{"compound": "Ga2Se3", "space_group": "C2/m", "system": "sheet, 1 layer", "method": "LDA", "effective mass of electrons [m_e]": 0.19}
{"compound": "Mg2C", "space_group": "Fm-3m", "method": "SG4", "effective mass of electrons [m_e]": 0.25}